When the gas-phase dissociative ionization e⁻ + HCOOMe → CH3OCO⁺ + H + 2 e⁻ (parent molecule: methyl formate) is calculated with CCSD(T)//ωB97X-D3(BJ), the E$_{th}$ (thermochemical, 0 K) is 11.59 eV.
When the WCl$_3$ + Br⁻ channel of DEA to gaseous WCl$_3$Br is calculated with r2SCAN-D4//ωB97X-D3(BJ) (remark: not checked against measurements), the E$_{th}$ (thermochemical, 0 K) is 0.10 eV.
When the gas-phase dissociative ionization e⁻ + AlHMe → AlH⁺ + CH3 + 2 e⁻ is calculated with ωB97M-V//ωB97X-D3(BJ) (remark: not checked against measurements), the E$_{th}$ (thermochemical, 0 K) is 10.04 eV.
We ran CCSD(T)//ωB97X-D3(BJ) on the dipolar dissociation (DD) channel e⁻ + TaO(NH$_2$)$_2$ → [NH$_2$]⁻ + [TaO(NH$_2$)]⁺ + e⁻ (gas phase) (remark: not checked against measurements) and found that its E$_{th}$ (thermochemical, 0 K) is 11.06 eV.
We ran r2SCAN-D4//ωB97X-D3(BJ) on the formation of the TaBr$_2$⁺/Cl⁻ ion pair in electron collisions with free TaClBr$_2$ molecules (remark: not checked against measurements; a ground state's spin is unsure) and found that its E$_{th}$ (thermochemical, 0 K) is 8.77 eV.
We ran B2GP-PLYP-D3(BJ)//ωB97X-D3(BJ) on the formation of the GaI⁺/H⁻ ion pair in electron collisions with free GaHI molecules (remark: not checked against measurements) and found that its E$_{th}$ (thermochemical, 0 K) is 9.49 eV.
When the gas-phase dissociative ionization e⁻ + Zn(OMe) → Zn + OCH3⁺ (rearranged) + 2 e⁻ is calculated with r2SCAN-D4//ωB97X-D3(BJ) (remark: not checked against measurements), the E$_{th}$ (thermochemical, 0 K) is 8.66 eV.
We ran B2GP-PLYP-D3(BJ)//ωB97X-D3(BJ) on the gas-phase ion-pair formation e⁻ + InMe2(GeH3) → InMe2⁺ + GeH3⁻ + e⁻ (remark: not checked against measurements) and found that its E$_{th}$ (thermochemical, 0 K) is 6.93 eV.